{"formula": "monoclinic KAuCl4", "sg": "P21/c", "xc": "r²SCAN+rVV10", "first-order pressure coefficient of the electronic gap [meV/GPa]": -89.3, "calculated volumetric deformation potential of the energy gap [eV]": 1.43, "calculated a_V (lowest direct gap) [eV]": 1.43, "hydrostatic bulk modulus [GPa]": 16.0}
{"formula": "trigonal Na6Mn3Cl14", "sg": "P3", "xc": "r²SCAN+U+rVV10 shifted to the HSE06 gap", "refractive index in the long-wavelength limit": 1.75, "high-frequency relative permittivity": 3.07, "real part of the complex refractive index at 589 nm": 1.80, "long-wavelength refractive-index anisotropy": 0.011, "birefringence at 589 nm": 0.042, "direct optical absorption onset E_onset at 1 μm⁻¹ [eV]": 1.85}
{"formula": "tetragonal Ce2Sb", "sg": "I4/mmm", "xc": "r²SCAN+rVV10", "plasma frequency [eV]": 2.39, "v_F,rms [×10⁵ m/s]": 2.35, "bulk resistivity × electron mean free path [×10⁻¹⁶ Ω m²]": 24.2, "lowest free-carrier plasma energy [eV]": 1.19, "maximum plasma frequency [eV]": 2.80, "resistivity scaling figure of merit ρλ for the best axis [×10⁻¹⁶ Ω m²]": 18.3}
{"formula": "rhombohedral Tl2YGaCl6", "sg": "R-3", "xc": "r²SCAN+rVV10", "electron effective mass in the ab plane [mₑ]": 1.1, "electron effective mass m_e* along the c direction [mₑ]": 0.44}